r2SCAN-D4/SMD//B3LYP-D4 predicts that Ta–O bond cleavage in TaO(OH)2-OTaO(OH)2 (a cluster model of Ta2O5) by OH⁻ in aqueous solution (3 further explicit waters, etchant at 1 mol/L, hydrolysis) (remark: this method missed its lab check; includes the metal's uptake of water; the metal may hold too few waters; forms with a further bridge, which can be much lower, were left out) has a ΔG(separated reactants → reactant complex) at 25 °C of -135.0 kJ/mol, a G(TS) − ΣG(isolated reactants) for Ta–O bond cleavage at 25 °C of -85.1 kJ/mol and a Gibbs free energy of the product complex relative to the separated reactants at 25 °C of -91.9 kJ/mol.

r2SCAN-D4/SMD//B3LYP-D4 predicts that the aqueous oxidation of the Ge-Si bond of GeH2(SiH3)-SiH3 (a cluster model of SiGe) by H2O2 (4 further explicit waters, etchant at 1 mol/L, multistep oxidation) (remark: this method missed its lab check) has a ΔG(separated reactants → reactant complex) at 25 °C of 27.3 kJ/mol, a ΔG(INT) vs. separated reactants (bond intact, 25 °C) of 87.8 kJ/mol, a Gibbs energy of the second transition state relative to the separated reactants (Ge-O forms, Ge-Si breaks, O-O breaks and H transfer, 25 °C) of 85.6 kJ/mol and a Gibbs free energy of the product complex relative to the separated reactants at 25 °C of -387.6 kJ/mol.

ωB97M-V/C-PCM//B3LYP-D4 gives the Zr–O cleavage reaction ZrF3–OSi(OH)3 + HF + H3O⁺ in water (zirconium silicate cluster model) (3 further explicit waters, etchant at 1 mol/L, its parts already together, a path on which the metal first binds the new group) (remark: this method missed its lab check; includes the metal's uptake of water; the metal may hold too few waters; forms with a further bridge, which can be much lower, were left out) a ΔG(separated reactants → reactant complex) at 25 °C of -78.7 kJ/mol, a ΔG of TS1 for Zr-F bond formation at 25 °C with respect to the separate reactants of -53.9 kJ/mol, a free energy of intermediate 1 (bond not yet cleaved, new ligand other than water bound to the metal) at 25 °C with respect to the separated reactants of -53.0 kJ/mol, a ΔG of the second intermediate vs. separated reactants (bond intact, new ligand other than H2O on the metal, 25 °C) of -96.0 kJ/mol, a Gibbs free energy of TS3 (H transfer) relative to the separated reactants at 25 °C of -84.3 kJ/mol and a Gibbs free energy at 25 °C of the 3rd intermediate (bond uncleaved, newly coordinated non-aqua ligand on the metal) minus that of the isolated reactants of -89.8 kJ/mol.

LC-ωPBE-D3(BJ)/SMD//B3LYP-D4 gives the aqueous cleavage of the Ge-O bond of Ge(OH)3-OGe(OH)3 (a cluster model of GeO2) by water (4 further explicit waters, in pure water, associative path) (remark: this method missed its lab check) a ΔG(separated reactants → reactant complex) at 25 °C of 12.9 kJ/mol, a Gibbs free energy of the first intermediate (adduct) relative to the separated reactants at 25 °C of 30.2 kJ/mol, a Gibbs energy ΔG of the 2nd intermediate (addition complex) relative to the infinitely separated reactants at 25 °C of 57.9 kJ/mol, a relative Gibbs energy of intermediate 3 (adduct, 25 °C, separated reactants = 0) of 39.8 kJ/mol and a Gibbs free energy of the product complex relative to the separated reactants at 25 °C of 14.9 kJ/mol.

LC-ωPBE-D3(BJ)/SMD//B3LYP-D4 predicts that Ge–Si bond cleavage in GeH2F-SiH3 (a cluster model of SiGe) by HF2⁻ in aqueous solution (3 further explicit waters, etchant at 1 mol/L, associative path) (remark: this method missed its lab check) has a ΔG(separated reactants → reactant complex) at 25 °C of 17.9 kJ/mol, a Gibbs free energy of the first intermediate (adduct) relative to the separated reactants at 25 °C of 19.7 kJ/mol, a G(INT2) − G(separated reactants) at 25 °C (bond broken, new group on the center) of 167.0 kJ/mol and a Gibbs free energy of the product complex relative to the separated reactants at 25 °C of -2.2 kJ/mol.

PBE0-D3(BJ)/SMD//B3LYP-D4 gives the aqueous cleavage of the Si-O bond of SiH(GeH3)2-OH (a cluster model of SiGe) by H3PO4 (3 further explicit waters, etchant at 1 mol/L, direct path with no adduct) (remark: this method missed its lab check) a ΔG(separated reactants → reactant complex) at 25 °C of 11.5 kJ/mol, a ΔGTS (relative to separated reactants, Si-O formation, Si-O cleavage, H transfer, T = 25 °C) of 57.0 kJ/mol and a Gibbs free energy of the product complex relative to the separated reactants at 25 °C of -1.8 kJ/mol.

r2SCAN-D4/SMD//B3LYP-D4 gives the wet-etch scission of the Si-N bond in the silicon oxynitride cluster Si(OSiH3)(NH2)2-NHSiH3 by 2 × HF (3 further explicit waters, etchant at 1 mol/L, its parts already together, associative path) (remark: this method missed its lab check) a ΔG(separated reactants → reactant complex) at 25 °C of -9.8 kJ/mol, a ΔG of TS1 for Si-F bond formation at 25 °C with respect to the separate reactants of 6.6 kJ/mol, a Gibbs free energy of the first intermediate (adduct) relative to the separated reactants at 25 °C of -47.6 kJ/mol, a Gibbs energy ΔG at 25 °C of transition state 2 (2 hydrogen transfers) referenced to infinitely separated reactants of -50.5 kJ/mol, a Gibbs energy ΔG of the 2nd intermediate (addition complex) relative to the infinitely separated reactants at 25 °C of -67.3 kJ/mol and a Gibbs energy of the third activated complex (Si-O bond forming) minus the summed Gibbs energies of the individual reactants at 25 °C of -41.9 kJ/mol.

ωB97M-V/C-PCM//B3LYP-D4 predicts that the aqueous cleavage of the In-N bond of In(OH)2(H2O)-NH2 (a cluster model of InN) by H3PO4 (3 further explicit waters, etchant at 1 mol/L, a path on which the metal first binds the new group) (remark: this method missed its lab check; includes the metal's uptake of water; the metal may hold too few waters) has a ΔG(separated reactants → reactant complex) at 25 °C of -55.1 kJ/mol, a free energy of intermediate 1 (bond not yet cleaved, new ligand other than water bound to the metal) at 25 °C with respect to the separated reactants of -84.4 kJ/mol, a ΔG of TS2 vs. separated reactants (In–O formation, 25 °C) of -61.1 kJ/mol, a ΔG of the second intermediate vs. separated reactants (bond intact, new ligand other than H2O on the metal, 25 °C) of -80.1 kJ/mol and a G(TS3, In-N breaking) − ΣG(isolated reactants) at 25 °C of -29.5 kJ/mol.

LC-ωPBE-D3(BJ)/SMD//B3LYP-D4 predicts that the aqueous cleavage of the Si-C bond of SiF3-CH=CH2 (a cluster model of a low-k film, as made or after a plasma) by F⁻ (3 further explicit waters, etchant at 1 mol/L, associative path) (remark: this method missed its lab check) has a ΔG(separated reactants → reactant complex) at 25 °C of 34.3 kJ/mol, a Gibbs free energy of the first intermediate (adduct) relative to the separated reactants at 25 °C of -7.3 kJ/mol, a ΔG of TS2 vs. separated reactants (Si–O formation, 25 °C) of 16.6 kJ/mol, a Gibbs energy ΔG of the 2nd intermediate (addition complex) relative to the infinitely separated reactants at 25 °C of 11.2 kJ/mol, a Gibbs energy of the third transition state relative to the separated reactants (Si-C breaking and H transfer, 25 °C) of 104.4 kJ/mol and a Gibbs free energy of the product complex relative to the separated reactants at 25 °C of -102.1 kJ/mol.

ωB97M-V/C-PCM//B3LYP-D4 predicts that the aqueous cleavage of the Ge-Ge bond of GeH-Ge at a corner of a ten-atom cage cut from germanium and capped with H, as on a (111) face (a cluster model of germanium) by F⁻ (3 further explicit waters, etchant at 1 mol/L, direct path with no adduct) (remark: this method missed its lab check) has a ΔG(separated reactants → reactant complex) at 25 °C of 47.7 kJ/mol, a ΔG of the intermediate vs. separated reactants (bond broken, new group bound to the center, 25 °C) of 127.4 kJ/mol, a Gibbs free energy of TS2 (Ge–O bond formation with H transfer) relative to the separated reactants at 25 °C of 149.5 kJ/mol and a Gibbs free energy of the product complex relative to the separated reactants at 25 °C of 83.6 kJ/mol.

DLPNO-CCSD(T)/CBS//B3LYP-D4 plus ωB97M-V/SMD solvation predicts that aqueous-phase scission of the silicon–germanium bond in Si(OH)F2-GeH3 (a molecular model for SiGe) by the F⁻ ion (3 further explicit waters, etchant at 1 mol/L, associative path) (remark: this method missed its lab check) has a ΔG(separated reactants → reactant complex) at 25 °C of 18.6 kJ/mol, a Gibbs free energy of the first intermediate (adduct) relative to the separated reactants at 25 °C of -7.6 kJ/mol, a G(TS2) − G(separated reactants) for the Si–Ge bond-breaking step at 25 °C of 39.7 kJ/mol, a G(INT2) − G(separated reactants) at 25 °C (bond broken, new group on the center) of 20.8 kJ/mol, a G_rel of intermediate 3 (bond cleaved, new substituent on the central atom, 25 °C, zero at isolated reactants) of 37.1 kJ/mol and a Gibbs free energy of the product complex relative to the separated reactants at 25 °C of -107.3 kJ/mol.

PBE0-D3(BJ)/SMD//B3LYP-D4 gives the aqueous-phase oxidation of SiH2(OH)-SiH3 (a model cluster for silicon) by ClO⁻ at the Si-Si bond (3 further explicit waters, etchant at 1 mol/L, one-step oxidation) (remark: this method missed its lab check) a ΔG(separated reactants → reactant complex) at 25 °C of 15.1 kJ/mol, a Gibbs energy of the transition state relative to the separated reactants (2 Si-O bonds form, Si-Si breaks and O-Cl breaks, 25 °C) of 41.3 kJ/mol and a Gibbs free energy of the product complex relative to the separated reactants at 25 °C of -473.4 kJ/mol.

LC-ωPBE-D3(BJ)/SMD//B3LYP-D4 predicts that Si-Si bond breaking in SiF2-Si by HF/H3O⁺ in water, edge site, ten-atom Si cage with H termination, (100)-face cluster model (3 further explicit waters, etchant at 1 mol/L, its parts already together, associative path) (remark: this method missed its lab check) has a ΔG(separated reactants → reactant complex) at 25 °C of 35.8 kJ/mol, a relative Gibbs energy of TS1 (Si-F bond forming and H transfer, 25 °C, separated reactants taken as zero) of 53.1 kJ/mol, a Gibbs free energy of the first intermediate (adduct) relative to the separated reactants at 25 °C of 50.5 kJ/mol, a G(INT2) − G(separated reactants) at 25 °C (bond broken, new group on the center) of 113.2 kJ/mol, a free energy of the third transition state (2 hydrogen transfers) relative to the isolated reactants at 25 °C of 120.6 kJ/mol and a Gibbs free energy of the product complex relative to the separated reactants at 25 °C of -64.7 kJ/mol.

LC-ωPBE-D3(BJ)/SMD//B3LYP-D4 gives the Si-O hydrolysis step in acidic wet etching of SiO2 (modeled by the SiF3-OSi(OH)3 cluster) with aqueous H3O⁺ (no further explicit waters, etchant at 1 mol/L, associative path) (remark: this method missed its lab check; with so few waters the separated reactants lie too high, so the etchant seems too reactive) a ΔG(separated reactants → reactant complex) at 25 °C of 3.4 kJ/mol, a relative Gibbs energy of TS1 (Si-O bond forming and H transfer, 25 °C, separated reactants taken as zero) of 113.1 kJ/mol, a free energy ΔG of the reaction intermediate referenced to infinitely separated reactants (adduct, 25 °C) of 69.9 kJ/mol, a G(TS2) − G(separated reactants) for Si–O bond breaking with H transfer at 25 °C of 75.1 kJ/mol and a Gibbs free energy of the product complex relative to the separated reactants at 25 °C of 53.1 kJ/mol.

ωB97M-V/C-PCM//B3LYP-D4 predicts that the aqueous cleavage of the Si-H bond of SiH2(GeH3)-H (a cluster model of SiGe) by HF with H3O⁺ (3 further explicit waters, etchant at 1 mol/L, its parts already together, direct path with no adduct) (remark: this method missed its lab check) has a ΔG(separated reactants → reactant complex) at 25 °C of 44.7 kJ/mol, a transition-state Gibbs energy with respect to the separated reactants at 25 °C (Si-F bond forming, Si-H bond breaking, 3 hydrogen transfers) of 111.2 kJ/mol and a Gibbs free energy of the product complex relative to the separated reactants at 25 °C of -40.2 kJ/mol.

PBE0-D3(BJ)/SMD//B3LYP-D4 predicts that H2O2-induced Ge–Si bond oxidation with F⁻ participation in aqueous medium for a cluster mimicking SiGe (Ge(SiH3)3-SiH3) (3 further explicit waters, etchant at 1 mol/L, its parts already together, multistep oxidation) (remark: this method missed its lab check) has a ΔG(separated reactants → reactant complex) at 25 °C of 20.2 kJ/mol, a ΔG of TS1 for Si-F bond formation at 25 °C with respect to the separate reactants of 54.5 kJ/mol, a ΔG(INT) vs. separated reactants (bond intact, 25 °C) of 31.6 kJ/mol, a Gibbs energy of the second transition state relative to the separated reactants (Ge-O forms, Si-O forms, Ge-Si breaks and O-O breaks, 25 °C) of 84.8 kJ/mol and a Gibbs free energy of the product complex relative to the separated reactants at 25 °C of -349.7 kJ/mol.

LC-ωPBE-D3(BJ)/SMD//B3LYP-D4 predicts that the aqueous cleavage of the Si-N bond of Si(NHSiH3)(NH2)2-NH2 (a cluster model of silicon nitride) by HO2⁻ (keeping its O-O bond) (3 further explicit waters, etchant at 1 mol/L, associative path) (remark: this method missed its lab check) has a ΔG(separated reactants → reactant complex) at 25 °C of 19.4 kJ/mol, a ΔG of TS1 for Si-O bond formation at 25 °C with respect to the separate reactants of 41.3 kJ/mol, a Gibbs free energy of the first intermediate (adduct) relative to the separated reactants at 25 °C of 38.8 kJ/mol, a free energy of the hydrogen-transfer transition state TS2 with respect to the isolated reactants at 25 °C of 34.3 kJ/mol, a Gibbs energy ΔG of the 2nd intermediate (addition complex) relative to the infinitely separated reactants at 25 °C of 11.7 kJ/mol and a G(TS3, Si-N breaking) − ΣG(isolated reactants) at 25 °C of 17.0 kJ/mol.

LC-ωPBE-D3(BJ)/SMD//B3LYP-D4 predicts that aqueous-phase rupture of the Si-H bond of Si(OSiH3)(SiH3)2-H (Si native oxide cluster) by OH⁻ accompanied by N(CH3)4⁺ (3 further explicit waters, etchant at 1 mol/L, its parts already together, associative path) (remark: this method missed its lab check) has a ΔG(separated reactants → reactant complex) at 25 °C of 25.4 kJ/mol, a relative Gibbs energy of TS1 (Si-O bond forming and H transfer, 25 °C, separated reactants taken as zero) of 28.8 kJ/mol, a Gibbs free energy of the first intermediate (adduct) relative to the separated reactants at 25 °C of 3.4 kJ/mol, a G(INT2) − G(separated reactants) at 25 °C (bond broken, new group on the center) of 23.1 kJ/mol and a Gibbs free energy of the product complex relative to the separated reactants at 25 °C of -85.1 kJ/mol.

r2SCAN-D4/SMD//B3LYP-D4 predicts that the peracetic-acid-mediated oxidation of the Si-C linkage of Si(OSiH3)(OH)2-CH3 (cluster model of low-k OSG) in water (3 further explicit waters, etchant at 1 mol/L, multistep oxidation) (remark: this method missed its lab check) has a ΔG(separated reactants → reactant complex) at 25 °C of 13.4 kJ/mol, a Gibbs activation energy ΔG‡ of TS1 measured from the separate reactants (4 H transfers with formation of the Si-O bond, 25 °C) of 90.7 kJ/mol, a free energy ΔG of the reaction intermediate referenced to infinitely separated reactants (adduct, 25 °C) of 57.8 kJ/mol, a Gibbs energy of the second transition state relative to the separated reactants (C-O forms, Si-C breaks, O-O breaks and 3 H transfers, 25 °C) of 95.7 kJ/mol and a Gibbs free energy of the product complex relative to the separated reactants at 25 °C of -316.4 kJ/mol.

PBE0-D3(BJ)/SMD//B3LYP-D4 gives the aqueous cleavage of the Hf-N bond of HfF3-NHHf(OH)3 (a cluster model of the oxidised surface of a nitride of Hf) by water (3 further explicit waters, in pure water, hydrolysis) (remark: this method missed its lab check; includes the metal's uptake of water; the metal may hold too few waters; forms with a further bridge, which can be much lower, were left out) a ΔG(separated reactants → reactant complex) at 25 °C of -173.5 kJ/mol, a G(TS) − ΣG(isolated reactants) for Hf–N bond cleavage at 25 °C of -117.4 kJ/mol and a Gibbs free energy of the product complex relative to the separated reactants at 25 °C of -209.9 kJ/mol.

LC-ωPBE-D3(BJ)/SMD//B3LYP-D4 predicts that the aqueous cleavage of the Si-O bond of SiF3-OAl(OH)3⁻ (a cluster model of a silicate of Al) by HF with H3O⁺ (3 further explicit waters, etchant at 1 mol/L, its parts already together, associative path) (remark: this method missed its lab check; includes the metal's uptake of water; the metal may hold too few waters; forms with a further bridge, which can be much lower, were left out) has a ΔG(separated reactants → reactant complex) at 25 °C of -39.0 kJ/mol, a ΔG of TS1 for Si-F bond formation at 25 °C with respect to the separate reactants of -21.2 kJ/mol, a Gibbs free energy of the first intermediate (adduct) relative to the separated reactants at 25 °C of -47.8 kJ/mol, a free energy of the hydrogen-transfer transition state TS2 with respect to the isolated reactants at 25 °C of -25.2 kJ/mol, a Gibbs energy ΔG of the 2nd intermediate (addition complex) relative to the infinitely separated reactants at 25 °C of -31.5 kJ/mol and a Gibbs energy of the third activated complex (Si-O bond forming) minus the summed Gibbs energies of the individual reactants at 25 °C of -15.9 kJ/mol.

ωB97M-V/SMD//B3LYP-D4 gives the Si-O bond-breaking step in wet etching of a silylated oxide or low-k film by aqueous OH⁻ (cluster model SiH(CH3)2-OSiH3) (3 further explicit waters, etchant at 1 mol/L, associative path) (remark: this method missed its lab check) a ΔG(separated reactants → reactant complex) at 25 °C of 38.0 kJ/mol, a ΔG of TS1 for Si-O bond formation at 25 °C with respect to the separate reactants of 55.8 kJ/mol, a free energy ΔG of the reaction intermediate referenced to infinitely separated reactants (adduct, 25 °C) of 40.5 kJ/mol, a G(TS2) − G(separated reactants) for the Si–O bond-breaking step at 25 °C of 49.0 kJ/mol and a Gibbs free energy of the product complex relative to the separated reactants at 25 °C of 2.9 kJ/mol.

ωB97M-V/C-PCM//B3LYP-D4 gives Ti-O bond scission by aqueous OH⁻ in Ti(OSiH3)2(OH)-OSiH3 (a model cluster for Ti silicate) (3 further explicit waters, etchant at 1 mol/L, hydrolysis) (remark: this method missed its lab check; includes the metal's uptake of water; the metal may hold too few waters; forms with a further bridge, which can be much lower, were left out) a ΔG(separated reactants → reactant complex) at 25 °C of -27.5 kJ/mol, a G(TS) − ΣG(isolated reactants) for Ti–O bond cleavage at 25 °C of -5.8 kJ/mol and a Gibbs free energy of the product complex relative to the separated reactants at 25 °C of -20.7 kJ/mol.

ωB97M-V/C-PCM//B3LYP-D4 gives the Ti-N bond-breaking reaction in wet etching of an oxidized titanium nitride surface (modeled as the cluster Ti(OH)3-NHTi(OH)3) by aqueous HCl (3 further explicit waters, etchant at 1 mol/L, its parts already together, a path on which the metal first binds the new group) (remark: this method missed its lab check; includes the metal's uptake of water; the metal may hold too few waters; forms with a further bridge, which can be much lower, were left out) a ΔG(separated reactants → reactant complex) at 25 °C of -81.6 kJ/mol, a ΔG of the intermediate vs. separated reactants (bond intact, new ligand other than H2O on the metal, 25 °C) of -84.3 kJ/mol and a Gibbs free energy of the product complex relative to the separated reactants at 25 °C of -136.4 kJ/mol.